Computed values

DFT-HSE06 predicts that a gallium vacancy defect adjacent to hydrogen in an interstitial position in GaP (charge -1, spin 1/2, about Cs symmetry, nucleus: P with 4 Ga at 2.36 to 2.38 Å, 3.8 Å from the atom with the most spin) (remark: the isotropic part lacks core polarization) has a principal ³¹P hyperfine value (smallest in size) of 17.9 MHz, a principal ³¹P hyperfine value (middle in size) of 18.7 MHz and a principal ³¹P hyperfine value (largest in size) of 66.2 MHz.